DFT results

formula  case  theory  remark  transition level above valence band of Si0.75Ge0.25 (-1/-2) [eV]
Si monovacancy in the vicinity of the Si$_{0.75}$Ge$_{0.25}$(110)/SiO$_2$ interface with Si$_{0.75}$Ge$_{0.25}$ biaxially strained to the Si lattice parameter  Si$_{0.75}$Ge$_{0.25}$ side of interface 2, d = 4.5 Å, NN = 1 Ge + 3 Si  r2SCAN  one site in one model; one charge is only metastable; a nearby site is lower; a lower state of another sort isn't counted; the same calculation in HSE06 missed its lab check  0.61